Computed values

GaCu₄Y₅ (P4/mmm), (1 1 0) surface plane, d_slab = 4.9 Å
functional: PBEsol
remark: doubtful
density of states within about 0.2 eV of the Fermi level: 1.224 states/eV per atom

La4AsTe3 (R-3m), (10-10) surface, 3.8 Å film
functional: r2SCAN
computed band gap: 0.00 eV

HfZrMoZn (F-43m), (110) surface, 9.3 Å film
functional: HSE06
density of states within about 0.2 eV of the Fermi level: 0.655 states/eV per atom

GaIn₆PAs₆ (R3m)
functional: LDA
computed gap between filled and empty levels: 0.000 eV

ZrY₂MgO₆ (P2₁/c), neutral V_Mg, 40-site supercell
functional: DD-RSH-CAM
computed widest gap near the Fermi level: 4.440 eV
computed gap between filled and empty levels: 1.400 eV
net spin moment of the cell: 2 μB
largest spin moment on one atom: 0.505 μB

Y6Sb5Se (C2/m), (010) surface, 19.2 Å film
functional: HSE06
density of states within about 0.2 eV of the Fermi level: 0.226 states/eV per atom

LaPdGaAl (R3m), (11-20) surface, 4.2 Å film
functional: LDA
remark: doubtful: it includes the strain energy of another functional's geometry
surface energy: 1.41 J/m2

GaAl₃Cu₄Ag₄Ti₄ (P4̄3m)
functional: LDA
density of states within about 0.4 eV of the Fermi level: 0.610 states/eV per atom

Co₂Ti₂Y (I4/mmm)
functional: LDA
density of states within about 0.2 eV of the Fermi level: 0.854 states/eV per atom

Ta₃Si₅C₈ (P3m1), Nb_Ta (site 1 of 3), 16.7% Nb-doped
functional: AM05
density of states within about 0.4 eV of the Fermi level: 0.320 states/eV per atom

SbSe₂ (C2/m), isolated sheet, 2 layers thick
functional: revTPSS
hole mass (harmonic mean over directions): 0.332 m_e

NaRhS2 (P-3m1), (11-20) surface, 5.4 Å film
functional: rSCAN
computed band gap: 0.00 eV

wurtzite MgSe (P63mc), Te substituting for Se, 1 in 18
functional: r2SCAN
lattice constant a: 4.235 Å
lattice constant c: 6.840 Å
mean distance from the doped site to its 4 nearest neighbours: 2.745 Å
change in volume per atom: 1.437 %

Mg2La3Ag (P4/mmm), (110) surface, 11.0 Å film
functional: PET-OMAD-S (machine-learned potential)
surface energy: 0.69 J/m2

AgZr₄ (I4/mmm)
functional: MS-PBEl
density of states within about 0.2 eV of the Fermi level: 0.834 states/eV per atom

Y2ZrPd9 (P4/mmm), In substituting for Pd (site 4 of 4), 1 in 18
functional: r2SCAN
substitution energy: 0.47 eV